Calculated properties

Q: What does r²SCAN give for Sc₄As₃Se (R3̄m)?
A: The density is 4.89 g/cm³, the energy above competing phases is 9 meV/atom, the cohesive energy is 5.10 eV/atom and the states at Fermi level is 0.26 per eV per atom.

Q: What does DD-RSH-CAM with spin-orbit coupling give for lanthanum hafnate pyrochlore?
A: The calculated excess of the least direct gap over the band gap by DD-RSH-CAM is 0.00 eV.